{"formula": "TiAs", "sg": "P63/mmc, no. 194", "xc": "r2SCAN meta-GGA", "minimum over directions of the phonon-limited resistivity ρ at 300 K (r2SCAN, with SOC correction if any) [μΩ-cm]": 33.18}
{"formula": "Ti3CrAl2", "sg": "P-3m1, no. 164", "xc": "r2SCAN meta-GGA", "V/N [Å^3/atom]": 15.2}
{"formula": "CoGa", "sg": "P21", "xc": "r2SCAN+DMFT at 600 K with a fixed double counting", "remark": "with mostly assumed scattering", "paramagnetic-state electron thermal conductivity at 600 K from dynamical mean-field theory [W m⁻¹ K⁻¹]": 13.8}
{"formula": "Sc4TiN5", "sg": "I4/m", "case": "(310) surface", "xc": "DFT (PBEsol)", "γ_surf [J m⁻²]": 1.38}